Simulation summary

PBE run on Hg2CuTi-type AlMnTi2 finished: formation energy = -0.23 eV per atom
r2SCAN run on orthorhombic Co4MnLa (space group Cmmm) finished: magnetic moment = 1.63 μB per atom
r2SCAN run on orthorhombic CoTiH (space group Pmma) finished: magnetic moment = 0.00 μB per atom
PBE run on tetragonal Gd2Sb (space group I4/mmm) finished: largest atomic moment = 7.35 μB, magnetisation = 2.03 T, size of the spin polarisation at Fermi level = 41 %, lead of parallel spins over the best other order = 13 meV per magnetic atom